Computed values

Q: What does r2SCAN give for Al_i in zircon (ZrSiO4)?
A: The nearest-neighbour Al–O distance, charge state +3 is 1.82 Å, the nearest-neighbour Al–O distance, charge state +1 is 1.69 Å and the nearest-neighbour Al–O distance, charge state 0 is 1.70 Å.